At the r²SCAN+U level, monoclinic ZnMnO₅P in C2/c shows a mean on site force constant (Zn) of 163 N/m, a mean on site force constant (Mn) of 326 N/m, a mean on site force constant (P) of 958 N/m and a mean on site force constant (O) of 316 N/m.

According to r²SCAN, tetragonal NaS₂ in I4̄2d has a mean on site force constant (Na) of 28 N/m and a mean on site force constant (S) of 130 N/m.

At the r²SCAN+U level, triclinic Fe₃F₈·2H₂O in P1̄ shows a mean on site force constant (Fe) of 283 N/m, a mean on site force constant (O) of 597 N/m, a mean on site force constant (H) of 280 N/m and a mean on site force constant (F) of 118 N/m.

According to r²SCAN, cubic Cr₄AlCuSe₈ in F4̄3m has a mean on site force constant (Cu) of 65 N/m, a mean on site force constant (Al) of 150 N/m, a mean on site force constant (Cr) of 171 N/m and a mean on site force constant (Se) of 139 N/m.

According to r²SCAN+rVV10, rhombohedral WBi₆O₁₂ in R3̄ has a mean on site force constant (Bi) of 207 N/m, a mean on site force constant (W) of 500 N/m and a mean on site force constant (O) of 152 N/m.

According to r²SCAN+rVV10, trigonal Sr₃Te₂Se in P3̄m1 has a mean on site force constant (Sr) of 68 N/m, a mean on site force constant (Te) of 72 N/m and a mean on site force constant (Se) of 63 N/m.

According to r²SCAN+rVV10, orthorhombic HfCs₂S₃ in Cmcm has a mean on site force constant (Cs) of 29 N/m, a mean on site force constant (Hf) of 274 N/m and a mean on site force constant (S) of 114 N/m.

According to r²SCAN, ScZr6N8 in Fm-3m has a mean on site force constant (Sc) of 298 N/m, a mean on site force constant (Zr) of 240 N/m and a mean on site force constant (N) of 193 N/m.

According to r²SCAN, cubic Hf₃SiO₈ in P4̄3m has a mean on site force constant (Hf) of 383 N/m, a mean on site force constant (Si) of 573 N/m and a mean on site force constant (O) of 273 N/m.

According to r²SCAN+rVV10, monoclinic WRbCsS₄ in P2₁/m has a mean on site force constant (Cs) of 26 N/m, a mean on site force constant (Rb) of 34 N/m, a mean on site force constant (W) of 566 N/m and a mean on site force constant (S) of 149 N/m.

According to r²SCAN, orthorhombic AgSCN has a mean on site force constant (Ag) of 45 N/m, a mean on site force constant (C) of 760 N/m, a mean on site force constant (N) of 615 N/m and a mean on site force constant (S) of 219 N/m.

At the r²SCAN level, triclinic NdBO₃ shows a mean on site force constant (Nd) of 226 N/m, a mean on site force constant (B) of 616 N/m and a mean on site force constant (O) of 309 N/m.